hybrid DFT (HSE06) run on CoGe2I6 (C2/m, no. 12) finished: calculated band gap = 1.96 eV
BEEF-vdW run on Ag3Si (Cmmm, no. 65) (remark: without LO-TO splitting) finished: highest zone-center phonon = 178 cm⁻¹
optPBE-vdW run on InScSeTe2 (R-3m, no. 166), lattice fixed to that of BiScSeTe2 finished: calculated smallest direct gap = 0.819 eV
r²SCAN+SOC run on TiPd7 (Fm-3m, no. 225) finished: volume = 14.9 Å³ per atom